Computed values

According to r2SCAN, ZnBa$_3$Se$_4$ (R$\bar{3}$c) has a harmonic mean of the directional hole effective masses of 0.585 m_e.

According to TM, Be$_3$Mg$_3$Se$_5$Te (P3m1) has a harmonic mean of the directional hole effective masses of 0.423 m_e.

According to HSE06, Ge$_7$Se$_6$Te (C2/m) (remark: doubtful: the gap is so narrow that the bands may be inverted) has a harmonic mean of the directional hole effective masses of 0.043 m_e.

At the PBEsol level, CuAgSbO3 (Pc) (at 5 GPa) (remark: doubtful) shows a harmonic mean of the directional hole effective masses of 2.631 m_e.